Calculated properties

Calculations on B2NP in P-4m2, No. 115 with r2SCAN yield a calculated Eg^dir of 0.703 eV.